Simulation summary

crystal & symmetry & method & lowest optical phonon frequency at Γ (imaginary shown as negative) [cm^-1] \\
\hline
Ta$_3$TiW$_2$ & P4/mmm & PET-OMat-S (machine-learned potential) & 60.82 \\
ordered Cd$_{0.75}$Zn$_{0.25}$Te & Amm2 & PBE0-1/3 & 32.65 \\